First-principles data

We ran r²SCAN on the O_i–O_i complex in InGaZnO4 (space group #10) (cation-ordered structure, total magnetic moment 0 μB for q = 0 and 1 μB for q = -1, metastable configuration at q = 0) (remark: a lower electronic state was found; it has rearranged away from the named sites; one charge is never the lowest (negative U); the pair isn't bound at some charges; one vibration describes it poorly; from an extrapolated curve; such values missed their lab check) and found that its Huang–Rhys factor S for relaxation in charge state -1 from the geometry of charge state 0 is 100.

We ran PBEsol on HSE06 geometries on Zn_C in C (space group #227) (charge +1, spin 3/2, about Td symmetry, nucleus: C with 3 C at 1.50 Å and 1 Zn at 1.82 Å, with the most spin, mean of 4 alike) and found that its ¹³C isotropic hyperfine parameter a_iso is 9.03 MHz, its dipolar part of the ¹³C hyperfine interaction, (A∥ − A_iso)/2 is 12.7 MHz and its spin density integrated over the atom's Voronoi cell is 0.320 electrons.

When In on Si's site next to interstitial Fe in diamond cubic Si (space group Fd-3m) (net spin 4 μB at charge +1 and 3 μB at charge 0) is calculated with HISS (remark: such values missed their lab check), the vertical photoluminescence energy for electron capture at charge +1 is 1.08 eV, the E_opt (vertical), electron photoionization to the conduction band from charge 0 is 1.24 eV, the classical (Franck-Condon) emission energy for radiative hole capture at charge 0 is 0.18 eV and the vertical valence-band-to-defect transition energy, initial charge +1 is 0.35 eV.

When the band of the O-H stretch of weakly hydrogen-bonded OH bonded to Si (the higher in wavenumber of 2 such; 4 modes per cell) on hydroxylated α-cristobalite SiO2(101) (single silanols, 4.9 OH/nm²) (in-plane cell area of 1.6 nm²) is calculated with rev-vdW-DF2 (remark: such values missed their lab check in r2SCAN+rVV10), the intensity-weighted band center in the harmonic approximation is 3626 cm^-1.

When gaseous SiH(NMe2)2 (name: bis(dimethylamido)hydridosilicon) is calculated with G0W0@ωB97X-D3(BJ)//ωB97X-D3(BJ) (remark: not checked against measurements), the electron binding energy of occupied level 19, numbered downward from the highest with degenerate levels taken together is 22.9 eV, the electron binding energy of occupied level 20, numbered downward from the highest with degenerate levels taken together is 27.6 eV and the electron binding energy of occupied level 21, numbered downward from the highest with degenerate levels taken together is 28.0 eV.

When migration of Ir atoms through the bulk rhodium lattice is calculated with RPBE (remark: the same calculation in r2SCAN missed its lab check), the Qd, including any defect formation is 3.78 eV.

When a shorted capacitor of wurtzite AlN (0001) between Ti-ended TiN(111) electrodes (8 cation planes thick, rock-salt TiN strained to fit the film, abrupt single-domain model, with 2/3 N added for each outermost cation at its top interface, polarized away from the top interface) is calculated with LDA on r2SCAN+rVV10 geometries (remark: not checked against measurements; an electrode reconstructed), the electric field in the film perpendicular to the interfaces (positive in the polarisation direction) is -3.4 MV/cm.

When monolayer SnSSe on monolayer SnSe2, Se-Sn-S from the bottom, in AbC AbC stacking (registry given bottom first, anions in caps, strained to a shared lattice constant a) is calculated with HSE06-D3(BJ) on r2SCAN+rVV10 geometries (remark: not checked against measurements), the dipole potential step (upper vacuum relative to lower vacuum) is -316.3 mV.

We ran HSE06 ΔSCF on r2SCAN+rVV10 geometries on a surface O atom (bonded to 3 Zr, and to Zr of the adsorbate; 1.0 Å below the adsorbate-free surface's top heavy atom; one of 2 alike) beside the adsorbed product of the step O-H* + O-Zr(NMe2)3* → (O)2Zr(NMe2)2* + HNMe2 (earlier: Zr(NMe2)4 binds at O-H and loses NMe2 as HNMe2) on hydroxylated monoclinic ZrO2(-111) surface (4.5 bridging OH/nm²) (areal coverage of 0.75 per square nanometer) (remark: its lab check passed, but had no case like this; the product may have lower forms) and found that its O 1s core-level binding energy (CLBE, from the surface's pre-adsorption vacuum level, aligned to one measured peak) is 534.27 eV and its ΔEB(O 1s) relative to the substrate line is -0.37 eV.

When Rh diffusion by exchange with a vacancy in Os (space group #194) (occupying the Os lattice site, associated with a missing Os atom) is calculated with PBEsol on r2SCAN geometries (remark: not checked against measurements), the barrier to migration parallel to the (001) plane is 3.25 eV, the upper bound on the barrier to 3D long-range migration, Em is 3.42 eV, the highest saddle-point energy for solute jumps, relative to the most stable solute–vacancy pair is 2.73 eV and the binding energy of the solute–vacancy pair (positive values mean binding) is 0.18 eV.

We ran r²SCAN on an O atom (bonded to 1 In, 2 Ga and 1 Zn; to 1 In and 2 Ga without the defect; 3.64 Å from the defect) at an O vacancy (charge +2; the missing O was bonded to 2 Ga and 1 Zn; nearest metals Ga at 2.0 Å, Zn at 2.1 Å, Zn at 2.7 Å, Ga at 3.2 Å and Ga at 3.2 Å) in amorphous In-Ga-Zn oxide (In:Ga:Zn = 2:3:1) (remark: such values missed their lab check; a learned potential made the glass; includes a lasting rearrangement of the glass) and found that its electric quadrupole coupling constant C_Q of the O-17 nucleus is 3.45 MHz and its quadrupolar asymmetry is 0.58.

When the reaction [Sn(C2O4)(H2O)2](aq) ⇌ [Sn(C2O4)(OH)(H2O)]⁻(aq) + H⁺(aq) (ligand, in any protonation state: oxalate) is calculated with r2SCAN-D4/SMD//B3LYP-D4 with 12 explicit outer waters (remark: the same calculation in ωB97M-V/SMD missed its lab check; the method's mean absolute error on like measurements is 2.6 log units), the pKa (25 °C) is 0.7.